Formula; Space group; Case; Theory; Remark; Result
(Zn, Hf) co-doped layered hexagonal Al₀.₇₅Sc₀.₂₅N with 4.17% Zn and 4.17% Hf on the cation sites, layers held flat; -; stress-free, one quasi-random Al32Sc12Hf2Zn2N48 cell; r²SCAN+rVV10; not checked against measurements; "unit-cell parameter a 3.419 angstrom; c 4.295 angstrom"
LiF(100); -; ligand transfer F* + AlCl2(CH3) → Cl* + AlFCl(CH3), which hands Cl to a top Li atom (originally bonded to 5 F), 1.18 nm² cell; r²SCAN+rVV10; -; "zero-point vibrational energy correction to the barrier from the adsorbed state 0.02 eV; zero-point energy correction to the transition-state energy, relative to the separated reactants 0.03 eV; zero-point energy contribution to the adsorption energy prior to reaction 0.01 eV; ZPE(separated products) − ZPE(separated reactants) 0.00 eV"
Ge(110):H (1 H per top Ge); -; etch step (*Ge)(*GeH)2Ge• + SF4(g) → (*Ge)(*GeH)2GeF + SF3(g) (the dangling bond taking F from SF4), 1.36 nm² cell; transition-state theory on HSE06-D3(BJ)//r²SCAN+rVV10; "this method missed its lab check on barriers; semilocal DFT tends to lower or remove radicals' barriers"; "log10 of the reaction rate per free site in s⁻¹ from the gas phase at 1 Torr and 25 °C -3.2; log10 of the reaction rate per free site in s⁻¹ from the gas phase at 1 Torr and 250 °C -1.1; log10 of the reaction rate per free site in s⁻¹ from the gas phase at 1 Torr and 600 °C 0.3; log10 of the rate constant in s⁻¹ for passage from the adsorbed state through the TS at 25 °C 3.6; log10 of the rate constant in s⁻¹ for passage from the adsorbed state through the TS at 250 °C 7.5; log10 of the rate constant in s⁻¹ for passage from the adsorbed state through the TS at 600 °C 9.7"
decomposition of surface-bound CH₃CH₂I to surface-bound CH₂CH₂I and H on Mo(110) with 1.8 coadsorbed CH₂CHCHCH₂ per nm²; -; 1.12 nm² cell; r²SCAN+rVV10//rev-vdW-DF2; "not checked against measurements; an adsorbed state may be short-lived; the layer has a lower arrangement that the search missed"; reaction energy with each species adsorbed separately -0.70 eV
gallium zinc oxide (amorphous, 5 Ga per 1 Zn); -; O atom (neighbours Ga at 1.82 Å (which has 4 O), Ga at 1.88 Å (4 O), Zn at 1.99 Å (4 O)), defect-free, quenched sample 3; LAK ΔSCF on r²SCAN geometries; "not checked against measurements; a learned potential made the glass"; O 1s core-level shift (CLS) from the mean O binding energy in the pristine film 0.52 eV
beta-Ga₂O₃; -; iron dopant on a gallium site complexed with an aluminum dopant on a gallium site (Fe_{Ga}–Al_{Ga}), charge +1, spin 2, on the Ga site with 6 O at a mean 2.00 Å and the Ga site with 6 O at a mean 2.00 Å, about C1 symmetry, nucleus: Ga with 4 O at 1.82 to 1.90 Å, 3.29 Å from the atom with the most spin; HSE; "the ground state is unsure; the isotropic part lacks core polarization"; "⁶⁹Ga isotropic hyperfine coupling 7.82 MHz; ⁶⁹Ga anisotropic hyperfine parameter b (A∥ = a + 2b) 0.83 MHz"
monoclinic HfO₂(1̄11), OH-terminated with 2.3 terminal and 2.3 bridging groups per nm², where F substitutes for OH at 4.6 per nm²; -; recoil ejection of HfF from the surface, kick along the outward normal to the group HfF as a whole with ligands that it shared with its neighbours, which has 5 Hf-O, 1 Hf-F and 1 F-Hf bonds to the surface and whose Hf lies 1.19 Å below the highest atom, 1.31 nm² cell at 0 K; r²SCAN molecular dynamics; not checked against measurements; "estimated residual outward kinetic energy of HfF₂O after escape, for a recoil energy of 20.61 eV 0.82 eV; estimated residual outward kinetic energy of HfF₂O after escape, for a recoil energy of 24.4 eV 2.70 eV; estimated residual outward kinetic energy of HfF₂O after escape, for a recoil energy of 27.75 eV 4.53 eV; estimated residual outward kinetic energy of HfF₂ after escape, for a recoil energy of 31.39 eV 5.57 eV"
α-cristobalite SiO₂(101) with 4.9 Q3 silanols (single Si-OH) per nm²; -; reaction O-H* + VCp2 → O-V(C5H5)* + CpH (first ligand exchange), 1.63 nm² cell; r²SCAN+rVV10; -; "net Bader charge of the reacting O atom at the saddle point -1.51 e; net Bader charge of the reacting H atom at the saddle point 0.46 e; net Bader charge of the reacting V atom at the saddle point 1.36 e"
reaction MoO2Br2(g) + 3 SiCl4(g) + 8 H2(g) → MoSi2(s) + SiBr2(g) + 12 HCl(g) + 2 H2O(g); -; -; r²SCAN+rVV10//rev-vdW-DF2; this method missed its lab check, putting depositions too far uphill; "E_elec(products) − E_elec(reactants) 8.65 eV; reaction Gibbs energy at 200 °C with all gaseous species at partial pressures of 1 bar 6.38 eV; reaction Gibbs energy at 300 °C with all gaseous species at partial pressures of 1 bar 5.83 eV; reaction Gibbs energy at 400 °C with all gaseous species at partial pressures of 1 bar 5.30 eV"
slab model of the monoclinic HfO₂ (111) surface (P21/c, free-standing, 6 cation layers); -; bare, doped with 1 La for Hf and 1 interstitial H per 49 Å² cell, dopants in the outermost cation layer; r²SCAN+rVV10; "not checked against measurements; the k-mesh can miss a band edge"; "ionisation potential of the dopant-side surface 6.19 eV; IE (face away from the dopants) 7.18 eV; E_vac − E_CBM at the surface near the dopants 1.66 eV; far-side electron affinity 2.65 eV; calculated band gap E_g (counting any surface states) 4.53 eV"
amorphous InGaZnO_x (In/Ga/Zn molar ratio 3/2/1); -; "metal with a share of the trapped electrons at interstitial H (charge -1; with two electrons trapped on metals)"; LAK on r²SCAN geometries; "such values missed their lab check, which had only other elements; a learned potential made the glass; most sites may ionize in a larger cell; some sites include a lasting rearrangement of the glass; most sites are probably less stable than at charge +1"; ¹¹⁵In C_Q magnitude (mean of the 11 sites with 5 O neighbors) 211 MHz
t-O₂Zr; -; niobium dopant on a zirconium site (Nb_{Zr}); DD-RSH-CAM; this charge state isn't settled; "distance between Nb and its nearest neighbor O in the -3 charge state 2.11 angstrom; niobium displacement from the lattice site in the -3 charge state 0.48 angstrom"
Cl occupying the oxygen site in amorphous 3:1:1 In-Ga-Zn oxide; -; mean over sites, Fermi level at the conduction band minimum, against ½Cl2 and ½O2; r²SCAN; "a learned potential made the glass; not checked against measurements; some sites trap no further electrons"; E^f (q = +1) 1.08 eV
cubic diamond (C); -; zinc substitutional (Zn_{C}), net spin 2 μB at charge 0 and 1 μB at charge -1; HSE; the spin is unsure; "(0/-1) CTL above the VBM 1.94 eV; (0/-1) CTL below the CBM 3.36 eV"
HfZrO4; Pc; vacancy of O next to a vacancy of O, on the O site with 2 Hf + 1 Zr neighbours at a mean 2.11 Å and the O site with 2 Hf + 2 Zr neighbours at a mean 2.19 Å, net spin 1 μB at charge +3 and 0 μB at charge +2, in a metastable form at charge +3; HISS; "one charge is never the lowest (negative U); the pair isn't bound at some charges; the host also self-traps holes; such values missed their lab check"; FWHM at 0 K of the luminescence from hole capture by a centre of charge +2 0.51 eV
amorphous In-Ga oxide (In:Ga = 1:5); -; "Ga atom (bonded to 4 O; 3.32 Å from the defect) at interstitial H (charge +1; as a hydroxyl; nearest metals Ga at 2.4 Å, Ga at 2.5 Å, In at 2.5 Å, Ga at 2.7 Å and Ga at 3.3 Å)"; HSE06 on r²SCAN geometries; "such values missed their lab check; a learned potential made the glass; the sign means little, as η is near 1"; ⁷¹Ga quadrupole coupling constant (C_Q) 16.4 MHz
initially bare Nb(110), after adsorbing 26.1 O per nm²; -; reaction O(g) → O(surface), 0.92 nm² cell; r²SCAN+rVV10; "this method missed its lab check; a rebuilt layer, which a real surface needn't reach"; avg. reaction energy, zero to current coverage -7.51 eV
amorphous SiO2 between Mo(110) electrodes with 1.8 more O per nm²; -; "added Ti atom (bonded to 3 O at 1.88 to 2.04 Å and 2 Mo at 2.59 to 3.51 Å; 2.5 Å into the amorphous SiO2 from the electrode's outer plane) at Ti on Si's site (2.5 Å into the amorphous SiO2 from the electrode's outer plane) in a stack"; PBEsol ΔSCF on r²SCAN geometries; "atoms' shifts narrowly missed their lab check; one small model of the interface; the stack has a lower, rebuilt form; includes a wider rearrangement of the stack; a final state screened by an electron from the metal, up to 1 eV under the poorly screened one; the oxide's binding energies are probably too high"; Ti 2p3/2 CEBE (zero at E_F, scale calibrated to one measured line) 455.72 eV
OH-passivated Si(111) with one OH per outermost Si atom; -; etch step (*Si)3Si(OH) + HF(g) → (*Si)2SiF(OH) + *SiH (HF breaking the Si-Si back bond), 1.15 nm² cell; HSE06-D3(BJ)//r²SCAN+rVV10 with a CCSD(T) cluster correction; not checked against measurements; "energy change on adsorption of the intact reactant (negative if bound) -0.67 eV; reaction energy ΔE_r (product relative to isolated reactants) -0.68 eV"
4H-CSi; -; native carbon interstitial complexed with a titanium dopant on a silicon site (Cᵢ–Ti_{Si}), 4H polytype, charge 0, on the Si site with 4 C at 1.88 to 1.89 Å and the C site with 4 Si at 1.89 Å, atom: Ti with 6 C at 2.01 to 2.80 Å, part of the defect; HSE06 ΔSCF on r²SCAN geometries; such values missed their lab check, which had only other elements; ΔE_B(Ti 2p) relative to Ti_Si (q = 0) -0.98 eV
amorphous InGaZnO₄ with a surface OH density of 6.9 nm⁻²; -; "band of the Zn-O stretch of O bonded to two Ga and two Zn (mixed with the Zn-C stretch of CH2 bonded to C and Zn; one mode per cell) at the reacting site before the step O-H* + O-ZnEt* → (O)2Zn* + C2H6 (earlier: ZnEt2 binds at O-H and loses Et as C2H6), 1.2 nm² cell"; rev-vdW-DF2; "such values missed their lab check in r2SCAN+rVV10; one small patch, and a learned potential made the glass"; harm. freq. 555 cm^-1
indium zinc oxide (amorphous, 2 In per 1 Zn); -; "O atom (bonded to 3 In; 3.79 Å from the defect) at interstitial H (charge -1; as H on metal; nearest metals Zn at 1.6 Å, Zn at 1.8 Å, Zn at 2.9 Å, In at 2.9 Å and In at 3.1 Å)"; r²SCAN; "not checked against measurements; a learned potential made the glass; usually not the lowest form at this charge; without the cell's charged background, about 0.2 eV higher per unit of positive charge; with the core hole its sign may differ"; "O 1s BE shift (initial state only) vs. mean O BE of the defect-free film -0.24 eV; ΔE_B(O 1s, initial state) with respect to the same site in the defect-free cell 0.04 eV"
TaN; P-62m; dissolved Ru, rich limits set by the pure elements or spontaneous vacancies, ignoring other compounds; r²SCAN; "this method missed its lab check; may not be converged with the cell's size; this route is in doubt"; "equilibrium activation energy Q for diffusion via Ta vacancies in the Ta-rich limit, measured from its lowest-energy site 6.31 eV; equilibrium E_a for Ta-vacancy-assisted diffusion from the ground-state site, N-rich 3.61 eV"
GaN in the NaCl (B1) structure containing 8.33% beryllium and 8.33% hafnium on the metal sites; -; stress-free, one quasi-random Ga40Be4Hf4N48 cell; r²SCAN+rVV10; -; "average QTAIM atomic charge of Ga 1.74 e; average QTAIM atomic charge of Hf 2.45 e; average QTAIM atomic charge of Be 1.73 e; average QTAIM atomic charge of N -1.80 e"